At the HSE06 level, 4H-zinc(II) sulfide shows a lattice parameter along the a axis of 3.835 Å, a c of 12.55 Å, a crystal density of 4.051 g/cm³, an avg. NN distance r_NN of 2.349 Å, a d_min(Zn–first shell) of 2.348 Å and a maximum first-shell bond length around zinc of 2.353 Å. In the lab, ZnS (P63mc) shows a = 3.81, c = 12.45 Å (4H). In the lab, ZnS (hexagonal, P63mc) shows a density of 3980 kg/m³ (298 K). At the PBEsol level, ordered MgS0.2Se0.8 (I4/mmm) shows a lattice parameter along the a axis of 3.821 Å, a c of 26.97 Å, a crystal density of 3.961 g/cm³ and an avg. NN distance r_NN of 2.655 Å.